Si$_{2}$Cl$_{6}$ on hydroxylated β-Ga$_{2}$O$_{3}$(010) carrying 5.8 on-top and 5.8 bridging OH groups per square nanometre, coverage 0.73 × 10¹⁴ cm⁻², molecular state / rev-vdW-DF2//r2SCAN+rVV10 (remark: not checked against measurements; partly dissociated, with a bond stretched by over 18%; at best metastable, as a reacted form is lower in r2SCAN+rVV10; a bond of the surface opens) / adsorption energy, defined as E(adsorbate/surface) − E(surface) − E(free adsorbate) -0.99 eV
a-InGaZnO (In:Ga:Zn = 1:2:1), Zn atom (bonded to 3 O and 1 H; to 4 O without the defect; 1.77 Å from the defect) at interstitial H (charge -1; as H on metal; nearest metals Zn at 1.6 Å, Zn at 1.8 Å, Zn at 2.9 Å, In at 3.3 Å and Ga at 3.5 Å) / r²SCAN (remark: not checked against measurements; a learned potential made the glass; usually not the lowest form at this charge; includes a lasting rearrangement of the glass; without the cell's charged background, about 0.2 eV higher per unit of positive charge; with the core hole its sign may differ) / initial-state zinc 1s core-electron binding energy minus its mean value in the film without defects 0.15 eV / initial-state chemical shift of the Zn 1s XPS binding energy from the same atom's defect-free value 0.52 eV
aqueous oxidation of the Ge-Ge bond of GeH-Ge at a corner of a ten-atom cage cut from germanium and capped with H, as on a (111) face (a cluster model of germanium) by H2O2, one-step oxidation pathway at c$_{etchant}$ = 1 M, model with 3 additional explicit H₂O / LC-ωPBE-D3(BJ)/SMD//B3LYP-D4 (remark: this method missed its lab check) / G(reactant complex) − G(separated reactants) at 25 °C 22.6 kJ mol⁻¹ / transition-state Gibbs free energy relative to separated reactants, formation of 2 Ge-O bonds with Ge-Ge and O-O cleavage and 4 H transfers at 25 °C 207.0 kJ mol⁻¹ / relative free energy of the product complex (PC) at 25 °C, with the sum of the isolated reactants set to zero -312.5 kJ mol⁻¹
aqueous HF-assisted peracetic acid oxidation of the Si-H bond of SiH(GeH$_{3}$)$_{2}$-H, a cluster model for SiGe, concerted oxidation pathway, 3 extra explicit waters, 1 mol L⁻¹ pre-associated etchant / r2SCAN-D4/SMD//B3LYP-D4 (remark: this method missed its lab check) / G(reactant complex) − G(separated reactants) at 25 °C 27.1 kJ mol⁻¹ / transition-state free energy at 25 °C referenced to infinitely separated reactants (Si–O and H–O bonds formed, Si–H and O–O bonds broken, 4 H transferred) 87.7 kJ mol⁻¹ / relative free energy of the product complex (PC) at 25 °C, with the sum of the isolated reactants set to zero -387.1 kJ mol⁻¹
ferroelectric Pca2_1 Hf$_{0.5}$Zr$_{0.5}$O$_{2}$(001) film sandwiched between Ti-terminated TiN(111) electrodes under short-circuit conditions, 8 cation planes thick, ordered alloy, rock-salt TiN strained to fit the film, abrupt single-domain model, polarization counted from cubic fluorite, with Ta in place of all the outermost cations and 1/2 O added for each outermost cation at its top interface, polarized away from the top interface, planes counted from the interface that the polarization points away from / r2SCAN+rVV10 (remark: not checked against measurements; the film became distorted at an interface) / LDOS at E$_{F}$ (cation plane 1) 0.25 per eV per cation / LDOS at E$_{F}$ (cation plane 2) 0.012 per eV per cation / LDOS at E$_{F}$ (cation plane 3) 0.0014 per eV per cation / LDOS at E$_{F}$ (cation plane 4) 0.00023 per eV per cation / LDOS at E$_{F}$ (cation plane 5) 0.00079 per eV per cation / LDOS at E$_{F}$ (cation plane 6) 0.012 per eV per cation
Sn(CH$_{3}$)$_{4}$ + SiH$_{2}$Cl$_{2}$ → Sn(CH$_{3}$)$_{3}$Cl + SiH$_{2}$ClCH$_{3}$ (gas-phase ligand exchange) / transition-state theory with Eckart tunneling on PBE0-D3(BJ)//ωB97X-D3(BJ) (remark: not checked against measurements; part of the path wasn't followed, so the barrier may be higher) / log10 k$_{HPL}$ at 100 °C (k in cm³/molecule/s) -35.1 / log10 k$_{HPL}$ at 200 °C (k in cm³/molecule/s) -30.8 / log10 k$_{HPL}$ at 300 °C (k in cm³/molecule/s) -28.0 / log10 k$_{HPL}$ at 400 °C (k in cm³/molecule/s) -26.0
H_i near the Al$_{2}$O$_{3}$/4H-SiC(0001) interface, d = 3.8 Å into a-Al$_{2}$O$_{3}$, interface 2 (4H-SiC C face, (000$\bar{1}$)), 2O bonded at charge +1, 1O bonded at charge -1 / HSE06 (remark: one site in one model; shallow levels aren't counted; includes a wider rearrangement of the stack; involves a charge that breaks a bond of the interface's own; the H stays a proton, with its electrons on the stack's own atoms) / stable charge state in the p-type limit (E$_{F}$ at the top of the 4H-SiC valence band) 1 e / equilibrium charge state at E$_{F}$ = E$_{C}$ in 4H-SiC -1 e
Cu diffusion along the Σ13 (510)[001] symmetric tilt grain boundary in fcc Al / r²SCAN (remark: this method missed its lab check; may depend on the cell's width) / Arrhenius activation energy for diffusion along [1$\bar{5}$0], including any point-defect formation term 1.69 eV / activation energy in the easiest direction minus the bulk value -0.90 eV / ΔQ + E$_{seg}$ for the direction of lowest activation energy, with ΔQ = Q$_{gb}$ − Q$_{bulk}$ -1.50 eV
α-cristobalite SiO$_{2}$(101) slab bearing 4.9 single silanols (≡Si-OH) per square nanometer of surface, band of the Si-O stretch of OH bonded to Hf and Si (one mode per cell) at the reacting site before the step O-HfI3* + H2S → O-HfI2(SH)* + HI (earlier: HfI4 binds at O-H and loses I as HI), cell area 1.6 nm² / r2SCAN+rVV10 / avg. bond length (stretching bonds) 1.679 Å / bond-projected interatomic force constant in Cartesian coordinates 18.0 eV/Å²
clean Ge(001)-2×1, neutral N atom on Ge's site, 1.28 nm² cell / r2SCAN+rVV10 (remark: includes a rearrangement of the surface) / ⟨d(N–host)⟩, layer 3, between dimer rows 1.96 Å
amorphous Ta3N5, reaction Ta-N + HBr → Ta-Br + H-N of one molecule with one Ta-N bond, at one 2.12 Å bond picked as typical, with the attacked Ta bonded to 6 N, and the leaving N to 4 Ta at angles of 88°, 99° and 171° to the bond, with the molecule beside it, before it reacts / r2SCAN+rVV10 (remark: a learned potential made the glass; other bonds change too) / Bader effective charge of the Ta being attacked 2.56 e / Bader charge on the leaving N atom -1.53 e / Bader charge of the bromine from the molecule -0.12 e / QTAIM charge of the transferred H atom 0.14 e
hexagonal La2O3 (P-3m1), Ti on La's site, net spin 1 μB at charge 0 and 0 μB at charge -1, in a metastable form at charge -1 / HSE06 (remark: a lower electronic state was found) / mass-weighted atomic displacement between the relaxed 0 and -1 charge states 2.84 amu^½ Å / largest shift in atomic position between the relaxed 0 and -1 charge states 0.14 Å